EAM (force field) predicts that WMo₄ (space group Fmmm) has a volume of 15.7 Å³/atom.